Simulation summary

Al7Ag4 (C2/m, no. 12), (1 0 0)-oriented surface, film thickness 9.1 Å by GGA-PBEsol => specific surface energy 1.00 J m-2
calcium titanate-type magnesium aluminium oxide, Sb incorporated on the Mg sublattice, 1-in-10 replacement by HSE => substitutional energy 9.41 eV